amorphous indium gallium oxide with an atomic In:Ga ratio of 1:5, Ga atom (bonded to 4 O; 2.44 Å from the defect) at interstitial H (charge -1; as H on metal; nearest metals Ga at 1.6 Å, Ga at 2.3 Å, Ga at 2.4 Å, Ga at 2.8 Å and Ga at 3.0 Å) by LAK on r2SCAN geometries (remark: such values missed their lab check; a learned potential made the glass; usually not the lowest form at this charge) => C_Q(⁷¹Ga) -16.4 MHz
amorphous Ga-Zn oxide (Ga:Zn = 2:1), Ga atom (bonded to 5 O; to 4 O without the defect; 3.38 Å from the defect) at an O vacancy (charge +2; the missing O was bonded to 2 Ga and 1 Zn; nearest metals Ga at 1.9 Å, Ga at 2.2 Å, Zn at 2.5 Å, Ga at 3.4 Å and Ga at 3.5 Å) by HSE06 on r2SCAN geometries (remark: such values missed their lab check; a learned potential made the glass) => C_Q(⁷¹Ga) 23.9 MHz